formula	system	functional	remark	log10 of the rate constant of desorption of the gaseous product in s⁻¹ (250 °C)	log10 of the reaction probability per collision (250 °C)
amorphous SiO₂ with 4.1×10¹⁴ OH/cm²	reaction O-H* + Ru(EtCp)(dmpd) → O-Ru(EtCp)* + Hdmpd (Ru(EtCp)(dmpd) = (2,4-dimethylpentadienyl)(ethylcyclopentadienyl)ruthenium) at a full inhibitor layer of acetic acid (bound by AcOH + OH* → C2H3O2* + H2O; 3.4 per nm²), less one molecule per cell,, 1.45 nm² cell, gas at 10 Pa	transition-state theory on r²SCAN+rVV10	not checked against measurements; one patch of a glass that a learned potential made; the slab has a lower form; with estimated vibrations	6.7	-11.9